compound  space group  theory  result
Li-Cr-Ru compound LiCrRu2  Fm-3m, No. 225  r2SCAN  electronic density of states near the Fermi level (within about 0.2 eV) 0.771 states/eV per atom; average Fermi velocity 3.706 10⁵ m/s
Nb2Mo2CAs3  P3m1, No. 156  rev-vdW-DF2  electronic density of states near the Fermi level (within about 0.2 eV) 0.435 states/eV per atom